DFT results

crystal; symmetry; theory; volume per atom [A^3/atom]
Sc₂SeS₂; No. 71; r2SCAN+rVV10; 22.5